| Crystal | Symmetry | System | Method | Remark | E_form [eV per atom] | experiment |
|---|---|---|---|---|---|---|
| CoNbPtRu | Pmmm, #47 | - | DFT (PBEsol) | - | -0.4 | - |
| PtW | Pmma, #51 | - | LAK | - | -0.2 | - |
| AlHfZr | Amm2, #38 | 1 + 1 superlattice | hybrid DFT (HSE06) | - | -0.3 | - |
| BaSrMg2Si2 | P4mm | - | hybrid DFT (HSE06) | doubtful: it includes the strain energy of another functional's geometry | -0.4 | - |
| CoFeGaGe | P4/nmm, #129 | 1 + 1 superlattice | DFT (r2SCAN) | doubtful: it includes the strain energy of another functional's geometry | 0.1 | - |
| Al2AsP | P-6m2 | 1 + 1 superlattice | RPA@r2SCAN | - | -0.4 | - |
| Bi2CsPt2Rb3Sb2 | Cm, #8 | 2 + 2 superlattice | DFT (PBEsol) | doubtful: it relaxed to a cell whose proportions differ from the given one's by over 8% | -0.4 | - |
| PNCl2 (phosphonitrilic chloride) | Cmc21, #36 | - | MS1 | doubtful: it includes the strain energy of another functional's geometry | -0.6 | P4N4Cl8 (phase not stated): formation enthalpy -259.2 kcal/mol, or -0.7025 eV/atom (relative to white phosphorus) |
| C15 Cr2Ta | - | - | DFT (r2SCAN) | - | 0.1 | formation enthalpy -27 kJ/mol (cubic, 298 K) |
| BaHgGe | P63/mmc | - | DFT (r2SCAN) | - | -0.6 | - |
| B2TiV | P21/c, #14 | 2 + 2 superlattice | DFT (r2SCAN) | - | -0.9 | - |
| PtSi2 | Fm-3m, #225 | - | OFR2 | - | -0.4 | - |